Calculated properties

ωB97X-D3(BJ) run on transition state for the gas-phase silylation reaction IrCl3 + SiHCl3 → Ir(SiCl3)Cl2 + HCl, triplet channel finished: Ir-Cl distance (breaking bond) = 2.41 Å, Ir-Cl Mayer bond order (breaking bond) = 0.70, H-Si distance (breaking bond) = 2.36 Å, H-Si Mayer bond order (breaking bond) = 0.10, Ir-Si distance (forming bond) = 2.30 Å, Ir-Si Mayer bond order (forming bond) = 0.97
ωB97X-D3(BJ) run on the transition state of the gas-phase silylation IrCl(CO)3 + SiH2Cl2 → Ir(SiHCl2)(CO)3 + HCl, singlet path, step 2 of 2 finished: Ir-Cl distance (bond that the reaction breaks) = 2.59 Å, Ir-Cl Mayer bond order (bond that the reaction breaks) = 0.35, H-Si distance (bond that the reaction breaks) = 3.74 Å, H-Si Mayer bond order (bond that the reaction breaks) = 0.00, Ir-Si distance (bond that the reaction forms) = 2.32 Å, Ir-Si Mayer bond order (bond that the reaction forms) = 0.88